{"formula": "monoclinic Pt1 S4 Zr1", "sg": "P2/m, No. 10", "case": "-1% [010] uniaxial strain", "xc": "PBE+D3(BJ)", "lattice constant a [Å]": 5.645, "lattice constant b [Å]": 3.572, "lattice constant c [Å]": 5.839, "density [g/cm³]": 5.852, "mean distance to the nearest neighbour [Å]": 2.447, "shortest distance from S to its first shell of neighbours [Å]": 2.415}
{"formula": "trigonal Co3 Cu4 Pt1", "sg": "P3m1, No. 156", "case": "(0001)-plane biaxial strain: +0.8%", "xc": "GGA-PBEsol", "lattice constant a [Å]": 2.574, "lattice constant c [Å]": 16.46, "density [g/cm³]": 11.01, "mean distance to the nearest neighbour [Å]": 2.483, "shortest distance from Co to its first shell of neighbours [Å]": 2.377, "longest distance from Co to its first shell of neighbours [Å]": 2.574}
{"formula": "cubic Hf1 Pt1 Si1", "sg": "F4̄3m, No. 216", "case": "under 16 GPa", "xc": "GGA-PBE", "lattice constant a [Å]": 5.942, "density [g/cm³]": 12.72, "mean distance to the nearest neighbour [Å]": 2.573}
{"formula": "orthorhombic Au1 Cl6 Cs2 In1", "sg": "Pmn2₁, No. 31", "case": "under 4 GPa", "xc": "GGA-PBE", "lattice constant a [Å]": 4.000, "lattice constant b [Å]": 8.973, "lattice constant c [Å]": 15.10, "density [g/cm³]": 4.844, "mean distance to the nearest neighbour [Å]": 2.636}
{"formula": "monoclinic Ga2 In1 N3", "sg": "Cm, No. 8", "case": "(001)-plane biaxial strain: -3%", "xc": "GGA-PBEsol", "lattice constant a [Å]": 11.82, "lattice constant b [Å]": 3.191, "lattice constant c [Å]": 8.050, "density [g/cm³]": 6.711, "mean distance to the nearest neighbour [Å]": 1.950, "shortest distance from In to its first shell of neighbours [Å]": 2.064}
{"formula": "h-BN", "sg": "P63/mmc", "case": "-1% uniaxial strain along [11-20]", "xc": "rev-vdW-DF2", "lattice constant a [Å]": 2.508, "lattice constant c [Å]": 6.544, "density [g/cm³]": 2.327, "mean distance to the nearest neighbour [Å]": 1.441, "shortest distance from B to its first shell of neighbours [Å]": 1.441, "longest distance from B to its first shell of neighbours [Å]": 1.449, "experiment": "unstrained BN (graphite-like, P63/mmc): density 2.25 g/cm³ (crystal specific gravity); unstrained BN (hexagonal, P63/mmc): a = 2.509, c = 6.674 Å"}
{"formula": "rhombohedral P1 Sc3 Se7", "sg": "R3m, No. 160", "case": "under 4 GPa", "xc": "GGA-PBE", "lattice constant a [Å]": 9.134, "lattice constant c [Å]": 10.88, "density [g/cm³]": 4.555, "mean distance to the nearest neighbour [Å]": 2.416, "mean distance from the Se site to its first shell of neighbours [Å]": 2.480}
{"formula": "orthorhombic F3 Fe1 Li1", "sg": "Cmc2₁, No. 36", "case": "(001)-plane biaxial strain: -1.2%", "xc": "DFT-LDA", "lattice constant a [Å]": 2.685, "lattice constant b [Å]": 14.64, "lattice constant c [Å]": 4.895, "density [g/cm³]": 4.136, "mean distance to the nearest neighbour [Å]": 1.910, "shortest distance from F to its first shell of neighbours [Å]": 1.858}